{"formula": "NbZrC2", "sg": "R-3m", "case": "Ti_Nb, 1 of 7 replaced", "xc": "r2SCAN", "a [Å]": 3.235, "cell parameter along the c axis [Å]": 15.92, "mean distance between the dopant and its 6 nearest neighbours [Å]": 2.242, "atomic volume change ΔΩ/Ω0 [%]": -0.477}
{"formula": "ZnCoFeCr", "sg": "F-43m", "xc": "PBEsol", "a [Å]": 5.764, "calculated density [g cm⁻³]": 8.053, "avg. NN distance rNN [Å]": 2.496, "closest atom–atom distance [Å]": 2.496}
{"formula": "NbWS2Se2", "sg": "Pmm2", "case": "Cl substituting for Se (next to 1 Nb and 2 W), 12.5% Cl", "xc": "PBE+D3(BJ)", "a [Å]": 3.273, "unit cell dimension b [Å]": 12.28, "cell parameter along the c axis [Å]": 5.671, "mean distance between the dopant and its 3 nearest neighbours [Å]": 2.491, "atomic volume change ΔΩ/Ω0 [%]": -0.839}
{"formula": "CdZnTe2", "sg": "P3m1", "xc": "PBE", "a [Å]": 4.510, "cell parameter along the c axis [Å]": 7.455}